Computed values

| compound | case | functional | remark | result |
|---|---|---|---|---|
| rutile stannic oxide | Re on the Sn site, charge +2, spin 1/2, about D2h symmetry | DFT-HSE06 | - | net spin on all the O atoms 0.17 electrons; net spin on all the Re atoms 0.77 electrons; net spin on all the Sn atoms 0.06 electrons |
| cubic yttrium(III) oxide | oxygen–yttrium divacancy (V_O–V_Y), charge 0, spin 1/2, on the Y site with 6 O at a mean 2.28 Å, about C1 symmetry | PBEsol on HSE06 geometries | this charge is never the stable one | net spin on all the O atoms 1.02 electrons; net spin on all the Y atoms -0.02 electrons |
| monoclinic zirconium oxide | Ta on the Zr site, charge 0, spin 1/2, about C1 symmetry | DD-PBE0 on HSE06 geometries | - | net spin on all the O atoms 0.24 electrons; net spin on all the Ta atoms 0.64 electrons; net spin on all the Zr atoms 0.11 electrons |
| zircon (ZrSiO₄) | P on the Si site, charge -2, spin 1/2, about C1 symmetry | DFT-HSE06 | this charge is never the stable one | net spin on all the O atoms 0.37 electrons; net spin on all the P atoms 0.49 electrons; net spin on all the Si atoms 0.04 electrons; net spin on all the Zr atoms 0.10 electrons |